DFT results

Formula & Space group & Functional & Result \\
\hline
K$_2$MgMnF$_6$ & Fm$\bar{3}$m, no. 225 & r2SCAN+U shifted to the HSE06 gap & direct-transition absorption onset at α = 10 × 10⁴ cm⁻¹ 9.16 eV; α at 589 nm (direct transitions only) 0.00 per μm; ideal solar cell efficiency η (thickness L = 0.5 μm, direct absorption) 0.0 % \\
Cs$_4$CaNp$_3$O$_{12}$ & Im$\bar{3}$m, no. 229 & r2SCAN shifted to the HSE06 gap & direct-transition absorption onset at α = 10 × 10⁴ cm⁻¹ 3.93 eV; α at 589 nm (direct transitions only) 0.00 per μm; ideal solar cell efficiency η (thickness L = 0.5 μm, direct absorption) 0.5 % \\
BaSr$_3$Cl$_8$ & Pm$\bar{3}$m, no. 221 & r2SCAN+rVV10 shifted to the HSE06 gap & direct-transition absorption onset at α = 10 × 10⁴ cm⁻¹ 7.69 eV; α at 589 nm (direct transitions only) 0.00 per μm; ideal solar cell efficiency η (thickness L = 0.5 μm, direct absorption) 0.0 % \\
Fr$_2$TlYCl$_6$ & Fm$\bar{3}$m, no. 225 & r2SCAN+rVV10 shifted to the HSE06 gap & direct-transition absorption onset at α = 10 × 10⁴ cm⁻¹ 5.96 eV; α at 589 nm (direct transitions only) 0.00 per μm; ideal solar cell efficiency η (thickness L = 0.5 μm, direct absorption) 0.0 % \\
TlMgF$_3$ & Pm$\bar{3}$m, no. 221 & r2SCAN shifted to the HSE06 gap & direct-transition absorption onset at α = 10 × 10⁴ cm⁻¹ 5.48 eV; α at 589 nm (direct transitions only) 0.00 per μm; ideal solar cell efficiency η (thickness L = 0.5 μm, direct absorption) 0.0 % \\
NaNi(SO$_4$)$_2$ & P$\bar{3}$, no. 147 & r2SCAN+U shifted to the HSE06 gap & direct-transition absorption onset at α = 10 × 10⁴ cm⁻¹ 1.29 eV; ideal solar cell efficiency η (thickness L = 0.5 μm, direct absorption) 29.2 % \\
FeSc$_2$VO$_6$ & P1, no. 1 & r2SCAN+U shifted to the HSE06 gap & direct-transition absorption onset at α = 10 × 10⁴ cm⁻¹ 1.98 eV; ideal solar cell efficiency η (thickness L = 0.5 μm, direct absorption) 19.7 % \\
Nd$_2$Zr$_2$O$_7$ & Fd$\bar{3}$m, no. 227 & r2SCAN shifted to the HSE06 gap & direct-transition absorption onset at α = 10 × 10⁴ cm⁻¹ 6.39 eV; α at 589 nm (direct transitions only) 0.00 per μm; ideal solar cell efficiency η (thickness L = 0.5 μm, direct absorption) 0.0 % \\